Calculated properties

HSE predicts that Cu16Gd15O48V [R3] has a ΔEf of -1.91 eV atom⁻¹.

HSE predicts that GeK2O4Zn [Pca21] has a ΔEf of -1.76 eV atom⁻¹.